Task: estimate the PET-OMAD-S (machine-learned potential) result for Heusler ScPd2Al (Fm-3m).
Answer: polycrystalline longitudinal sound velocity 4.873 km s⁻¹, aggregate shear-wave velocity VS 2.146 km s⁻¹ and Debye temperature (elastic) 288.2 K